| Compound | Functional | Remark | Unrelaxed work of separation [J/m²] |
|---|---|---|---|
| Ta$_{3}$Ir/a-SiO$_{2}$ stack | r2SCAN meta-GGA | a learned potential made the glass | 2.126 |
| Ta$_{3}$Fe/a-SiO$_{2}$ stack | r2SCAN meta-GGA | a learned potential made the glass | 2.396 |